Computed values

At the DFT (PBEsol) level, Nb₅Cu₄Si₄ [I4/m] (r2SCAN structure) shows a specific Sharvin conductance, (001) plane of 0.305 ×10¹⁵ S/m², a specific Sharvin conductance, (100) plane of 0.254 ×10¹⁵ S/m², a specific Sharvin conductance, (110) plane of 0.260 ×10¹⁵ S/m², a specific Sharvin conductance, (101) plane of 0.301 ×10¹⁵ S/m² and a specific Sharvin conductance, (111) plane of 0.296 ×10¹⁵ S/m².
At the DD-RSH-CAM level, Ru_Ge in rhombohedral germanium telluride (remark: a charge may not be stable; this method missed its lab check) shows a highest stable charge state of 0.00 e and a minimum stable charge q_min of -3 e.
According to optB88-vdW//r²SCAN+rVV10, the reaction NH2* + BuSH → SBu* + NH3 (BuSH = butanethiol) on aminated monoclinic HfO2(001), with 3.8 bridging NH2 and 3.8 bridging OH per nm² (1.06 nm² cell) (remark: r2SCAN+rVV10 missed its lab check on barriers; the slab has a lower form) has a barrier height measured from the adsorbed state of 0.51 eV and an energy of the transition state with respect to the separated reactants of -0.36 eV.
According to PBEsol on r²SCAN geometries, Mo on W's site in amorphous W2C (mean over sites) (remark: not checked against measurements; a learned potential made the glass) has a substitution energy with bulk Mo and bulk W as reference states of -0.27 eV.
At the RPBE level, the Si adatom on Ru/Si-terminated Pnma Ru2Si(100) (ideal cut, lowest-energy termination) (remark: not checked against measurements; this ideal face wouldn't be stable in equilibrium) shows an effective energy of formation at 300 °C with respect to the bulk stoichiometric crystal of -0.33 eV.
According to transition-state theory on RPBE//r²SCAN+rVV10, the reaction BH3(g) → BH2* + H* (dissociative adsorption) at the two atoms of one dimer (bare Ge and bare Ge) on bare Ge₀.₈₇₅Sn₀.₁₂₅(001)-2×1 surface, epitaxially strained to germanium (−1.9%) (2.56 nm² cell) (remark: r2SCAN+rVV10 missed its lab check on barriers; one random arrangement of the alloy) has a log10 k_ads→TS (k in s⁻¹) at 300 °C of 11.5, a log10 k_ads→TS (k in s⁻¹) at 400 °C of 11.7 and a log10 k_ads→TS (k in s⁻¹) at 500 °C of 11.9.
At the ωB97M-V/SMD//B3LYP-D4 level, F⁻-mediated splitting of In(OH)F(H₂O)-OIn(OH)₂(H₂O) (In₂O₃ model cluster) at its In–O bond under aqueous conditions (3 further explicit waters, etchant at 1 mol/L, a path on which the metal first binds the new group) (remark: this method missed its lab check; includes the metal's uptake of water; the metal may hold too few waters; forms with a further bridge, which can be much lower, were left out) shows a ΔE_elec of the reactant complex vs. separated reactants of -132.2 kJ mol⁻¹, a relative electronic energy of TS1 (In–F bond forming, separated reactants = 0) of -101.6 kJ mol⁻¹, an electronic energy of the uncleaved intermediate with a new non-water group attached to the metal, relative to the sum of the isolated reactant energies of -142.8 kJ mol⁻¹, a relative electronic energy of TS2 (In-O scission, separated reactants as zero) of -100.3 kJ mol⁻¹ and an electronic energy change from the isolated reactants to the product complex of -101.9 kJ mol⁻¹.
According to scalar-relativistic Hartree-Fock, an isolated system of one neutral nitrogen atom and one neutral iridium atom (lowest electronic state found, relative to the separate atoms) (remark: not checked against measurements; lacks spin-orbit coupling, which matters here) has a pair potential V(r) at r = 0.8 Å of 137.9 eV, a pair potential V(r) at r = 0.9 Å of 76.90 eV, a pair potential V(r) at r = 1 Å of 42.54 eV, a pair potential V(r) at r = 1.1 Å of 22.85 eV, a pair potential V(r) at r = 1.2 Å of 11.58 eV and a pair potential V(r) at r = 1.3 Å of 5.358 eV.
At the LAK on r²SCAN geometries level, an O atom (bonded to 3 In and 1 Zn at 1.97 to 2.22 Å) in a-InGaZnO₄ (cooling rate 3 K/ps) (defect-free, quenched sample 7) (remark: such values missed their lab check; a learned potential made the glass) shows an electric quadrupole coupling constant C_Q of the O-17 nucleus of 1.59 MHz.
At the r²SCAN+rVV10 level, polar orthorhombic (Pca2_1) HfO₂, Al on 6.25% of cation sites, Y on 6.25% of cation sites, compensating O vacancies on 3.12% of O sites (stress-free, one quasi-random Hf28Al2Y2O62 cell, single domain, axis 1 the long one and 3 along the polarization as counted from fluorite) (remark: not checked against measurements; the polar phase is strongly distorted; uncertain, as one strain is very soft) shows a piezoelectric coefficient d33 of -0.6 pm/V, a piezoelectric coefficient d31 of -2.5 pm/V, a piezoelectric coefficient d32 of -3.7 pm/V, a piezoelectric coefficient d15 of 18.1 pm/V and a piezoelectric coefficient d24 of 26.9 pm/V.
At the r²SCAN + transition-state theory level, interstitial hydrogen in amorphous indium gallium zinc oxide (In:Ga:Zn = 10:1:1) (177-atom sample no. 1) (remark: a learned potential made the glass; the activation energy is too high, to judge by measurements) shows a log10 of the defect diffusivity in cm²/s, charge +1, 100 °C of -22.3, a log10 of the defect diffusivity in cm²/s, charge +1, 200 °C of -17.7, a log10 of the defect diffusivity in cm²/s, charge +1, 300 °C of -14.7 and a log10 of the defect diffusivity in cm²/s, charge +1, 400 °C of -12.6.
At the DFT (r2SCAN) level, diffusion of interstitial gold in HZO [Pc] (an ordered alloy, path: the lowest for long-range travel along one line, charge +3) (remark: depends on the cell's size; a rival form or path lies close; not checked against measurements) shows a lowest eigenvalue of the saddle-point elastic dipole tensor relative to the orientation-averaged ground state (positive for lattice expansion) of -18.9 eV, an intermediate principal value of the saddle-point elastic dipole tensor relative to the orientation-averaged ground state (positive = expansive) of -4.6 eV and a largest principal value of the saddle-point elastic dipole tensor relative to the orientationally averaged ground-state dipole tensor (positive for lattice expansion) of 10.5 eV.
At the r²SCAN+rVV10 with PBEsol's Born charges and ε∞ level, perovskite SrTiO3 with 1 Sr vacancy and 1 O vacancy in 8 formula units (lowest arrangement found, stress-free, space group Cm, pseudocubic axes a ≤ b ≤ c, single domain at 0 K and fixed strain) (remark: this method missed its lab check; functionals disagree on whether it's polar; the cell is polar, so this may be a frozen ferroelectric's response; omits the quantum motion that keeps real SrTiO3 non-polar) shows an orientationally averaged static dielectric constant of 127, a static dielectric tensor component εaa of 90.2, a b-axis static k value of 90.2 and a c-axis static κ of 201.
At the transition-state theory on r²SCAN+rVV10 level, the reaction Hf(NMe2)4 → HfC8H24N4(H)* (in which the surface's O-H bond parts, with what it took from the surface in brackets; Hf(NMe2)4 = tetrakis(dimethylamido)hafnium) on amorphous Si2N2O with 1.7 NH2, 3.4 OH and 3.4 NH per nm² (1.18 nm² cell, gas at 10 Pa) (remark: this method missed its lab check on sticking probabilities; crowded by its periodic images; from a constrained structure, not a true saddle; its edge-sharing tetrahedra may be unusually reactive; one patch of a glass that a learned potential made; the adsorbed molecule has a nearly broken bond; the slab has a lower form; with estimated vibrations) shows a log10 of the attempt frequency for reaction from the adsorbed state in s⁻¹ at 250 °C of 11.3 and a log10 of the forward rate constant from the adsorbed state (s⁻¹) at 250 °C of 11.0.
At the B2GP-PLYP-D3(BJ)//ωB97X-D3(BJ) level, the gas-phase dissociative electron attachment e⁻ + RuCpMe(CO)2 → RuMe(CO)2 + Cp⁻ (remark: not checked against measurements) shows a 0 K thermochemical threshold energy of 2.78 eV.
According to transition-state theory on r²SCAN+rVV10 (no better than guessing on published processes), the initial uptake of methylsilane with no inhibitor on bare Si0.5Ge0.5(100), with buckled dimers (p(2×2)) versus amorphous SiO2 with 4.1 OH per nm² (precursor at 10 Pa) (remark: this method missed its lab check on sticking probabilities; first steps on ideal surfaces, not a film's selectivity; one patch of a glass that a learned potential made; the slab has a lower form; this approach missed its lab check on selectivity) has a log10 of the uptake rate on bare SiGe over that on SiO2 (400 °C) of 9.0.
According to r²SCAN+rVV10, the ligand transfer F* + Al(CH3)3 → CH3* + AlF(CH3)2, which hands CH3 to a top Mg atom (originally bonded to 5 F) on MgF₂ (110) surface (1.58 nm² cell) has a zero-point vibrational energy correction to the adsorption energy before reaction of 0.02 eV and a ΔE_ZPE for the reaction, from isolated reactants to isolated products of 0.01 eV.
According to HSE06//r²SCAN+rVV10, the removal of one surface atom as GeO(g) on dimerized Si₀.₅Ge₀.₅(100) (2×1) with one H at each end of every dimer, after O adsorption at an areal density of 0.8 atoms per nm² (1.23 nm² cell) (remark: not checked against measurements; a rebuilt layer, which a real surface needn't reach; an upper bound; one random arrangement of the alloy) has an E_removal (easiest site found, any ligands from the surface) of 4.56 eV.
At the r²SCAN ΔSCF on r²SCAN+rVV10 geometries level, a Hf atom (in C9H24HfN3; bonded to 3 N, and to 2 N of the surface) of the adsorbed product of the step N-H* + Hf(NEtMe)4 → N-Hf(NEtMe)3* + HNEtMe on AlN(10-10), with one NH2 on each top Al and one H on each top N (coverage 1.08 per nm²) (remark: its lab check passed, but had no case like this; its calibration, in a metal, may not carry over; the product may have lower forms; less sure for a transition metal in a compound) shows a Hf 4f7/2 core-electron binding energy (CEBE) from the adsorbate-free substrate's vacuum level on a scale anchored to one measured line of 19.07 eV.
According to r²SCAN+rVV10, the etch step (*O)3Si(OH) + HF(g) → (*O)3SiF + H2O(g) (HF replacing OH) on amorphous SiO2 with 2.1 OSiMe3 and 2.1 OH per nm² (at the Si that starts bonded to O at 1.60, O at 1.61, O at 1.62 and O at 1.65 Å, whose 1.62 Å bond breaks, 1.45 nm² cell) (remark: one patch of a glass that a learned potential made; one site of one small amorphous model) has a newly formed Si–F bond distance in the product state of 1.58 Å.
At the LAK on r²SCAN geometries level, an In atom (bonded to 5 O; to 6 O without the defect; 3.98 Å from the defect) at an O vacancy holding two H (charge +2; as one H on metal and a hydroxyl; the missing O was bonded to 3 In and 1 Ga; nearest metals In at 2.2 Å, In at 2.2 Å, In at 2.3 Å, Ga at 2.4 Å and In at 3.1 Å) in a-InGaZnO (In:Ga:Zn = 4:1:1) (remark: such values missed their lab check, which had only other elements; a learned potential made the glass; the sign means little, as η is near 1) shows a QCC C_Q for In-115 of 236 MHz.
At the transition-state theory on rev-vdW-DF2//r²SCAN+rVV10 level, the reaction MoOF4 → MoOF3* + F* at a full inhibitor layer of acetic acid (bound by AcOH → C2H3O2* + ½ H2; 5.6 per nm²) on clean TiN(100) surface (1.78 nm² cell, gas at 10 Pa) (remark: not checked against measurements; each molecule is taken to wait as the bound ion; from a constrained structure, not a true saddle; its electronic state is in doubt; the adsorbed precursor is ionized, so this holds only at about one per cell; the inhibitors move aside, over an unknown barrier; with estimated vibrations) shows a log10 of the forward rate constant from the adsorbed state (s⁻¹) at 400 °C of 1.4.
According to hybrid DFT (HSE06), Cu_Al in sapphire (alumina) (charge -1, spin 1/2, about C1 symmetry, nucleus: O with 3 Al at 1.80 to 1.91 Å and 1 Cu at 2.16 Å, 2.16 Å from the atom with the most spin) has a smallest-magnitude principal value of the ¹⁷O hyperfine tensor of -4.29 MHz, a ¹⁷O A-tensor eigenvalue of intermediate magnitude of -4.33 MHz, a ¹⁷O A-tensor eigenvalue of largest magnitude of -16.8 MHz and a core contribution to the ¹⁷O Fermi contact term of 2.71 MHz.
At the ωB97M-V//ωB97X-D3(BJ) level, gaseous SnCl2I2 (name: dichlorodiiodotin) shows an energy of the relaxed cation relative to the cation at the neutral geometry of -0.60 eV and an E(anion//anion) − E(anion//neutral) of -1.11 eV.
At the RPBE ΔSCF on r²SCAN+rVV10 geometries level, a Ti atom (in Cl3Ti; bonded to 3 Cl, and to Ru and 2 Al of the surface) of reacted TiCl4 (split into Cl3Ti (on Al and Ru) and Cl (on Al and Ru)) on clean RuAl(110) surface (coverage 1.00 per nm²) (remark: not checked against measurements; other products may be lower; less sure for a transition metal in a compound) shows a shift in Ti 2p3/2 core ionisation energy (binding energy plus adsorbate-free surface work function) relative to titanium attached to 4 Cl in TiCl₄ gas of -5.38 eV.
According to HSE06-D3(BJ)//r²SCAN+rVV10, the etch step CH3F(g) → CH3 (on 1 N) + F (on 1 Ga) (CH3F breaking its C-F bond) on pristine GaN(101̄0) (0.99 nm² cell) (remark: not checked against measurements) has an energy of adsorption before reaction (negative = favourable) of -0.58 eV and a ΔE (separated reactants → product) of -2.89 eV.
At the DD-RSH-CAM level, H_Ge in GeSi₃ [P4̄m2] (an ordered alloy) (remark: may be too deep; this method missed its lab check on levels) shows a zero-phonon transition energy for hole capture by the q = -1 defect of 0.56 eV, a relaxation energy E_rel (hole capture, initial charge -1) of 0.24 eV, a mean phonon energy ħω for hole capture at q = -1 of 26 meV, a S (Huang–Rhys, lower bound) for h⁺ capture at q = -1 of 8.9, a classical barrier ΔEb for non-radiative hole capture in the -1 charge state of 0.11 eV and an emission peak energy for radiative hole capture in charge state -1 of 0.32 eV.
At the r²SCAN+rVV10//rev-vdW-DF2 level, the reaction Al(C2H5)2(acac)* → Al(C2H5)(acac)* + C2H5* on Al/Sc-terminated Al3Sc(111) (acac: acetylacetonate) (remark: the same calculation in rev-vdW-DF2 missed its lab check) shows an Ea from the adsorbed reactant of 1.17 eV and an ETS − E(gas-phase reactant) of -0.40 eV.
At the DFT (PBEsol) level, LuCu4Al8 [I4/mmm] (r2SCAN structure) shows a mean Fermi velocity vF of 6.92 ×10⁵ m/s.
At the a collision-limit estimate on PBE0-D3(BJ) level, the gas-phase reaction S(NMe2) → S + NMe2 (remark: not checked against measurements) shows a log₁₀ of the upper-bound high-pressure-limit rate coefficient in s⁻¹ at 200 °C of -18.1, a log₁₀ of the upper-bound high-pressure-limit rate coefficient in s⁻¹ at 300 °C of -11.9 and a log₁₀ of the upper-bound high-pressure-limit rate coefficient in s⁻¹ at 400 °C of -7.6.
At the LC-ωPBE-D3(BJ)/SMD//B3LYP-D4 level, the formation of Si(NH₂)₃(ONH₂) and SiH₃(NHSiH₃) from NH₂OH and Si(NH₂)₃(N(SiH₃)₂) in an aqueous medium (undissociated molecules at 1 mol/L in pure water, no explicit solvent) (remark: checked against only a few measurements) shows a ΔrG(25 °C) of -20.0 kJ mol⁻¹.
According to ωB97X-D3(BJ), gaseous HfCp2(NH2)⁺ (singlet, cation of: amidobis(cyclopentadienyl)hafnium) has a zero point energy (ZPE) of 5.359 eV.